Mg5YPt (space group Cmcm), Cu substituting for Mg (10-fold site), 1 in 30 by HSE → density of states N(E) averaged over approximately E_F ± 0.4 eV 0.394 states/eV per atom
Sr2GdO4 (space group Pbam), (100) surface, 12.2 Å film by r²SCAN → magnetic moment per atom 0.86 μ_B/atom
B3 AlAs, (110) surface, 16.1-Å-thick slab by TPSS → E_surf 0.74 J/m2
Ni4YSb2 (space group #136), (100) surface, 11.1-Å-thick slab by GGA-PBEsol (remark: doubtful: the cells may differ in a second way, such as a distortion that only some of them made, so their differences needn't come from the stated change) → vacuum work function 4.04 eV
Sc2AsSe (space group #123), point defect Se_Sc[0] (next to 4 As and 2 Se), periodic cell with 32 atoms by HSE → density of states N(E) averaged over approximately E_F ± 0.4 eV 0.319 states/eV per atom
NbTbO4 (space group #15), (010) surface, 11.0-Å-thick slab by GGA-PBEsol → ⟨d_NN⟩ 1.929 Å, z_max − z_min of the slab's atomic positions 10.13 Å, smallest interatomic separation 1.830 Å
Sr3Sc2O6 (space group I4/mmm), Na substituting for Sr (8-fold site), 1 in 9 by HSE (remark: doubtful: a hybrid seldom loses a moment, so this one has probably kept a false state from its start) → theoretical maximum bandgap in the neighbourhood of the Fermi energy 4.186 eV, theoretical energy of the lowest unoccupied state relative to the highest occupied state 0.000 eV, net spin magnetization integrated over the cell 0.000 μB, maximum spin magnetic moment on a single atom 0.000 μB
α-MoB2, point defect Br_B, 1 of 16 replaced by GGA-PBEsol → substitutional energy 6.23 eV
ordered Sb3Te0.5Se1.5 (space group #6) by PET-MAD-S 1.6 (machine-learned potential) → Hill-averaged shear modulus G_H 17.01 GPa, Hill-averaged Young's modulus 45.16 GPa, highest Γ-point phonon frequency of the simulation cell 168.9 cm-1, Poisson's ratio ν_H in the Hill approximation 0.327, longitudinal wave velocity of the polycrystalline aggregate 3.257 km/s, aggregate shear-wave velocity V_S 1.650 km/s
Al5GaN4P2 (space group #156), point defect Ga_i[0], periodic cell with 36 atoms by r²SCAN → maximum displacement of a host atom from its unrelaxed position 2.009 Å
Al9MoWTi (space group #42), point defect V_Al[0] (next to 8 Al, 2 Mo and 2 W), periodic cell with 36 atoms by GGA-PBEsol → density of states N(E) averaged over approximately E_F ± 0.4 eV 0.287 states/eV per atom
MoYRa2O6 (space group #225), point defect V_O[0], periodic cell with 30 atoms by r²SCAN → density of states N(E) averaged over approximately E_F ± 0.4 eV 0.524 states/eV per atom
SnIr2U2 (space group #127), (100) surface, 3.8-Å-thick slab by rVV10 → magnetic moment per atom 0.92 μ_B/atom
HgAgRbSe2 (space group #12), (010) surface, 8.8-Å-thick slab by HSEsol → theoretical energy gap 1.96 eV
Al2SiSe (space group #122), (110) surface, 4.0-Å-thick slab by DFT-LDA (remark: doubtful: it includes the strain energy of another functional's geometry) → E_surf 0.68 J/m2
ordered Ge0.2Si0.8O2 (space group #8), point defect N_O (site 3 of 7), 1 of 20 replaced by GGA-PBEsol → net spin magnetization integrated over the cell 1 μB, maximum spin magnetic moment on a single atom 0.569 μB
Al7NiTi4 (space group #71), (001) surface, 12.0-Å-thick slab by EAM (force field) → E_surf 1.19 J/m2
Ti2PbO5 (space group #59), (100) surface, 3.7-Å-thick slab by HSE12s → theoretical minimum direct energy gap 5.296 eV
Pt2NiCu4 (space group C2/m) by GGA-PBEsol → density of states N(E) averaged over approximately E_F ± 0.4 eV 0.643 states/eV per atom
ordered PbSe0.8Te0.2 (space group #71), (001) surface, 10.9-Å-thick slab by BEEF-vdW → electron affinity (EA) 4.62 eV
Co3Ta (space group #139), point defect Ni_Co (site 3 of 3), 1 of 24 replaced by HSE → density of states N(E) averaged over approximately E_F ± 0.4 eV 0.472 states/eV per atom
fluorite PaO2, (110) surface, 7.6-Å-thick slab by r2SCAN+SOC (remark: doubtful: it includes the strain energy of another functional's geometry) → E_surf 1.46 J/m2
Ca2MgO3 (space group P-3m1), (11-20) surface, 4.9 Å film by r²SCAN → theoretical energy gap 2.11 eV
CrMoNb6 (space group #139), (100) surface, 11.3-Å-thick slab by GGA-PBEsol → ⟨d_NN⟩ 2.678 Å, z_max − z_min of the slab's atomic positions 9.017 Å, smallest interatomic separation 2.554 Å
Ta15YSe8 (space group #107) by rVV10 → density of states N(E) averaged over approximately E_F ± 0.4 eV 0.595 states/eV per atom
Rh3Ta (space group #194), (0001) surface, 19.9-Å-thick slab by HSE → density of states N(E) averaged over approximately E_F ± 0.2 eV 0.498 states/eV per atom
SnInAu (space group #216) by GGA-PBEsol → bulk modulus 75 GPa
GaZn2Ru4Ge (space group #123), point defect V_Ge[0], periodic cell with 32 atoms by HSE → density of states N(E) averaged over approximately E_F ± 0.4 eV 0.874 states/eV per atom
VPd2Zn (space group P4/mmm), (110) surface, 7.7 Å film by r2SCAN+D3(BJ) → density of states N(E) averaged over approximately E_F ± 0.2 eV 0.616 states/eV per atom, degree of spin polarisation around E_F 27.68 %, maximum spin magnetic moment on a single atom 2.302 μB
Pd4RuFe3Sc8 (space group #139) by GGA-PBEsol → average volume per atom 16.0 A^3/atom
SnAuSb (space group #61) by GGA-PBEsol → lattice parameter a 6.666 Å, lattice parameter b 6.754 Å, lattice constant c 13.18 Å, D_calc 9.797 g/cm3, ⟨d_NN⟩ 2.721 Å, average bond length from Au to its 6 closest atoms 2.743 Å
Zn4Cd2S3Se3 (space group #156), point defect Zn_i[0], 48-atom cell, chemical potentials of the pure elements by PET-OMat-S (machine-learned potential) → formation energy E_f 1.79 eV